DFT results

When L10 CoNi (P4/mmm) is calculated with r2SCAN, the calculated E_gap is 0.00 eV. We ran PBEsol+DMFT at 600 K with a fixed double counting on MgRh8Sn2 intermetallic (#71) and found that its proportion of states on the magnetic ions at the poorer edge of the DMFT band gap, defined as 0 if the gap is absent or set by a broad band is 0.00 %.